First-principles data

Task: estimate the r2SCAN result for the (010) surface of LaP7 [P21/c] (ending in P over P, P and La).
Answer: shift of the outer P atoms toward the vacuum, relative to the slab midplane 0.52 Å

Task: estimate the r2SCAN+U result for monoclinic As2O8SrV (101) [C2/m] (top layer O, then O and 2 O).
Answer: shift of the outer O atoms toward the vacuum, relative to the slab midplane -0.22 Å

Q: What does r2SCAN give for the (110) surface of CuFeSe2 [P-42m] (ending in half a plane of FeSe over CuSe)?
A: The shift of the outer Fe atoms toward the vacuum, relative to the slab midplane is -1.07 Å.

Task: estimate the r2SCAN result for the (131) surface of LaRhGe2 [Cmcm] (ending in Rh over Ge).
Answer: shift of the outer Rh atoms toward the vacuum, relative to the slab midplane -0.64 Å

Q: What does r2SCAN+rVV10 give for the (10-2) surface of C8H8Cu2N8 [P21/c] (ending in N (out of CNH) over CH (out of CNH) and H)?
A: The shift of the outer N atoms toward the vacuum, relative to the slab midplane is -0.22 Å.

Task: estimate the r2SCAN result for rhombohedral O2PdRh (10-11) [R-3m] (top layer half a layer of Rh, then O).
Answer: shift of the outer Rh atoms toward the vacuum, relative to the slab midplane -0.33 Å

Task: estimate the r2SCAN result for Cr3S4-type FeS4Ti2 (100) [C2/m] (top layer half a layer of Fe, then S).
Answer: shift of the outer Fe atoms toward the vacuum, relative to the slab midplane -0.60 Å

Q: What does r2SCAN give for cubic GeHf (100) [Fm-3m] (top layer GeHf, then GeHf)?
A: The shift of the outer Hf atoms toward the vacuum, relative to the slab midplane is -0.14 Å and the shift of the outer Ge atoms toward the vacuum, relative to the slab midplane is 0.17 Å.

Task: estimate the r2SCAN+rVV10 result for the (0001) surface of SrMg2Sb2 [P-3m1] (ending in Mg over Sb).
Answer: shift of the outer Mg atoms toward the vacuum, relative to the slab midplane -0.23 Å

Q: What does r2SCAN give for orthorhombic CuO4Y2 (311) [Cmce] (top layer half a layer of O, then 2 O and O)?
A: The shift of the outer O atoms toward the vacuum, relative to the slab midplane is -0.45 Å.

Task: estimate the r2SCAN result for the (010) surface of Ba4YSbO8 [Cmmm] (ending in O over Ba2O).
Answer: shift of the outer O atoms toward the vacuum, relative to the slab midplane -0.02 Å

Task: estimate the r2SCAN result for half-Heusler RhScTe (100) (top layer half a layer of Rh, then ScTe).
Answer: shift of the outer Rh atoms toward the vacuum, relative to the slab midplane -0.44 Å

Q: What does r2SCAN give for cubic Co2NiS4 (110) [Fd-3m] (top layer half a layer of S, then half a layer of Co, half a layer of S and NiCoS2)?
A: The shift of the outer S atoms toward the vacuum, relative to the slab midplane is -0.10 Å.

Task: estimate the r2SCAN+rVV10 result for chalcopyrite CuInTe2 (110) (top layer Te, then CuIn).
Answer: shift of the outer Te atoms toward the vacuum, relative to the slab midplane 0.01 Å

Q: What does r2SCAN give for double perovskite InO6Sr2Ta (010) (top layer O, then O and SrO)?
A: The shift of the outer O atoms toward the vacuum, relative to the slab midplane is -0.28 Å.

Q: What does r2SCAN give for orthorhombic AgBHg2S4 (010) [Pmn21] (top layer S, then Ag)?
A: The shift of the outer S atoms toward the vacuum, relative to the slab midplane is 0.23 Å.